DFT results

When ε-triiron nitride (+2% biaxial strain in the (11-20) plane) is calculated with DFT (PBEsol), the strain component in the direction normal to (11-20) is -1.870 %.
When InVC2 [R3m, #160] (+1.5% biaxial strain in the (11-20) plane) is calculated with DFT (PBEsol), the strain component in the direction normal to (11-20) is -1.349 %.
We ran DFT (PBEsol) on GaAlN2 [R3m] (+1% biaxial strain in the (11-20) plane) and found that its strain component in the direction normal to (11-20) is -0.512 %.
When CuPt-ordered In2AsSb (-1.6% biaxial strain in the (11-20) plane) is calculated with DFT (PBEsol), the strain component in the direction normal to (11-20) is 1.263 %.
We ran DFT (PBE) on GaAlP2 [R3m, #160] (+3% biaxial strain in the (11-20) plane) and found that its strain component in the direction normal to (11-20) is -1.427 %.
We ran DFT (PBEsol) on alpha-germanium(II) telluride (-1.5% biaxial strain in the (11-20) plane) and found that its strain component in the direction normal to (11-20) is 0.666 %.
When InBSb2 [P3m1, #156] (-0.8% biaxial strain in the (11-20) plane) is calculated with DFT (PBEsol), the strain component in the direction normal to (11-20) is 1.012 %.
When corundum-type Mg4Ta2O9 [P-3c1] (+3% biaxial strain in the (11-20) plane) is calculated with r2SCAN meta-GGA, the strain component in the direction normal to (11-20) is -2.071 %.
When MgZn3O4 [P3m1, #156] (-1.2% biaxial strain in the (11-20) plane) is calculated with DFT (PBEsol), the strain component in the direction normal to (11-20) is 1.363 %.
When wurtzite indium monoantimonide (-1% biaxial strain in the (11-20) plane) is calculated with DFT (PBE), the strain component in the direction normal to (11-20) is 0.756 %.
When NbMo2CN2 [P-6m2, #187] (+1% biaxial strain in the (11-20) plane) is calculated with DFT (PBEsol), the strain component in the direction normal to (11-20) is -0.534 %.
We ran r2SCAN meta-GGA on HfWC2 [R-3m, #166] (-1.2% biaxial strain in the (11-20) plane) and found that its strain component in the direction normal to (11-20) is 0.726 %.